Calculated properties

Within PBEsol, the band of the bend of OH bonded to Si (mixed with the Si-O stretch of OH bonded to Si; motion of the slab's own bonds; 2 modes per cell) at the reacting site before the step O-H* + HfI4 → O-HfI3* + HI on alpha-cristobalite SiO₂ (101) surface carrying 4.9 × 10¹⁴ single silanols/cm² (in-plane cell area of 1.6 nm²) (remark: not checked against measurements; rough, from few k-points) is found to have an infrared intensity (per cell, summed over both in-plane directions) of 210 km/mol.